* Zr5Ga2Bi (I4/mcm): r²SCAN electrons per atom (filled shells, Zr 4d) 3.1, band centre from the Fermi level (filled shells, Zr 4d) -1.35 eV, electrons per atom (filled shells, Ga 4s) 1.1, band centre from the Fermi level (filled shells, Ga 4s) -6.39 eV, electrons per atom (filled shells, Ga 4p) 2.4, band centre from the Fermi level (filled shells, Ga 4p) -1.97 eV
* WNi9Al2 (P4/mmm): r²SCAN states at the Fermi level 0.24 per eV per atom
* ScIrCl6 (C2): r2SCAN+rVV10 electron mass within layers 5.5 m_e, electron density of states mass 12 m_e, effective density of conduction states at 300 K 9.9e+20 per cm³, distance to the next conduction band 0.05 eV, hole mass 3.0 m_e, hole mass within layers 3.4 m_e
* HfTi3Ru4 (Pmmm): r²SCAN formation energy -0.82 eV/atom